formula & space group & case & functional & result \\
\hline
θ-Al₂O₃ & C2/m, monoclinic & complex of a substitutional nitrogen impurity at the oxygen site and a missing aluminum atom, charge +1, spin 1/2, on the Al site with 4 O at a mean 1.77 Å and the O site with 3 Al at a mean 1.83 Å, about C1 symmetry, nucleus: Al with 6 O at 1.83 to 2.07 Å, 3.12 Å from the atom with the most spin & DFT-HSE06 & ²⁷Al quadrupolar coupling constant 7.91 MHz; quadrupole asymmetry parameter 0.46; ∫(ρ↑ − ρ↓) dV over the atom's Voronoi cell 0.010 electrons; s-projected spin magnetization within the atom's PAW sphere 0.002 electrons; p contribution to the site's PAW-sphere spin magnetisation 0.004 electrons; d-orbital spin population in the atom's PAW sphere 0.002 electrons \\
wurtzite AlN & P6₃mc, hexagonal & substitutional iridium impurity at the aluminum site, charge -1, spin 3/2, about C3v symmetry, nucleus: Al with 4 N at 1.88 to 1.90 Å, 5.3 Å from the atom with the most spin, mean of 6 alike & DD-PBE0 on HSE06 geometries & ²⁷Al quadrupolar coupling constant 1.83 MHz; ∫(ρ↑ − ρ↓) dV over the atom's Voronoi cell 0.001 electrons \\